Computed values

10H-CSi [P3m1] by r2SCANh -> electronic permittivity 6.38, lowest optical vibration at Γ 95 cm⁻¹, highest vibration at Γ, with the longitudinal shift 995 cm⁻¹; vs measured: CSi (3C, F-43m): electronic permittivity = 6.52
LiTiNbO5 [I4/m] by r2SCAN meta-GGA -> electronic permittivity 4.76, lowest optical vibration -124 cm⁻¹, highest vibration at Γ, with the longitudinal shift 1039 cm⁻¹, largest principal Born charge of Nb 10.15 e, largest principal refractive index 2.25
claudetite I (As₂O₃) by r2SCAN meta-GGA -> electronic permittivity 3.75
C₂N₇Na₅ [I4/mmm] by r2SCAN meta-GGA -> electronic permittivity 2.69, lowest optical vibration 96 cm⁻¹, highest vibration at Γ, with the longitudinal shift 2214 cm⁻¹, polar coupling factor 1/ε∞ − 1/ε0 0.223
brannerite-type MgV2O6 [C2/m] by r2SCAN+U -> electronic permittivity 4.69, lowest optical vibration at Γ 158 cm⁻¹, highest vibration at Γ, with the longitudinal shift 1012 cm⁻¹, lowest polar vibration 179 cm⁻¹, static birefringence 1.59
baddeleyite-type O₂Ti [P2₁/c] by HSE06 hybrid DFT -> electronic permittivity 6.06, lowest optical vibration at Γ 137 cm⁻¹, highest vibration at Γ, with the longitudinal shift 876 cm⁻¹; vs measured: O2Ti (rutile, P42/mnm): electronic permittivity = 7.33 (low temperature)
F₆HfZn [R3̄] by r2SCAN meta-GGA -> electronic permittivity 2.19, lowest optical vibration at Γ 88 cm⁻¹, highest vibration at Γ, with the longitudinal shift 652 cm⁻¹
Te2Se [R3m] by HSE06+D3 -> electronic permittivity 24.68, lowest optical vibration at Γ 67 cm⁻¹, highest vibration at Γ, with the longitudinal shift 221 cm⁻¹
B₂GaLiO₅ [Ima2] by r2SCAN meta-GGA -> electronic permittivity 3.12, lowest optical vibration at Γ 152 cm⁻¹, highest vibration at Γ, with the longitudinal shift 1511 cm⁻¹
AlNOZn [I4₁md] by r2SCANh -> electronic permittivity 4.54, lowest optical vibration at Γ 119 cm⁻¹, highest vibration at Γ, with the longitudinal shift 801 cm⁻¹
O₁₃Ti₈ [R3̄] by HSE06, on the structure from r2SCAN+U -> electronic permittivity 5.32
CuMg₃RbTe₄ [Pm] by HSEsol -> electronic permittivity 4.44, lowest optical vibration at Γ 36 cm⁻¹, highest vibration at Γ, with the longitudinal shift 310 cm⁻¹
PtS₂ [R3̄m] by HSE06+D3 -> electronic permittivity 10.82, lowest optical vibration at Γ 328 cm⁻¹, highest vibration at Γ, with the longitudinal shift 365 cm⁻¹
MgO₄W [C2/m] by r2SCAN+U -> electronic permittivity 3.36, lowest optical vibration at Γ 62 cm⁻¹, highest vibration at Γ, with the longitudinal shift 1047 cm⁻¹, lowest polar vibration 239 cm⁻¹, static birefringence 0.27
Fe₂O₅Ti [P1̄] by HSE06, on the structure from r2SCAN+U -> electronic permittivity 5.86
AlCu₂GaO₄ [P3̄m1] by r2SCAN meta-GGA -> electronic permittivity 5.36, lowest optical vibration at Γ 64 cm⁻¹, highest vibration at Γ, with the longitudinal shift 849 cm⁻¹, mean frequency of the polar vibrations 457 cm⁻¹
Fe₃H₆NaO₁₄S₂ [C2] by PBEsol+U -> electronic permittivity 3.83, lowest optical vibration at Γ 44 cm⁻¹, highest vibration at Γ, with the longitudinal shift 3405 cm⁻¹, mean frequency of the polar vibrations 68 cm⁻¹
Al₂CaO₄ [P2₁] by r2SCAN meta-GGA -> electronic permittivity 2.77, lowest optical vibration 90 cm⁻¹, highest vibration at Γ, with the longitudinal shift 941 cm⁻¹, polar coupling factor 1/ε∞ − 1/ε0 0.246
CSi₂ [P4₃2₁2] by r2SCANh -> electronic permittivity 12.96, lowest optical vibration at Γ 189 cm⁻¹, highest vibration at Γ, with the longitudinal shift 858 cm⁻¹
Cs₇Li₄O₁₆Ta₄Tl [P1] by r2SCANh -> electronic permittivity 2.89, lowest optical vibration at Γ 17 cm⁻¹, highest vibration at Γ, with the longitudinal shift 887 cm⁻¹
MoO₆TiZn [R3] by r2SCANh -> electronic permittivity 4.67, lowest optical vibration at Γ 144 cm⁻¹, highest vibration at Γ, with the longitudinal shift 863 cm⁻¹
O₇TiV₂ [Cc] by r2SCAN+U -> electronic permittivity 4.81
HfTiO4 [P2/c] by r2SCAN meta-GGA -> electronic permittivity 5.39, lowest optical vibration at Γ 96 cm⁻¹, highest vibration at Γ, with the longitudinal shift 817 cm⁻¹, lowest polar vibration 96 cm⁻¹, static birefringence 2.71
CaF₂ [Pnma] by r2SCAN meta-GGA -> electronic permittivity 2.33, lowest optical vibration at Γ 89 cm⁻¹, highest vibration at Γ, with the longitudinal shift 511 cm⁻¹, lowest polar vibration 117 cm⁻¹, static birefringence 0.24; vs measured: CaF2 (Fm-3m): electronic permittivity = 2.05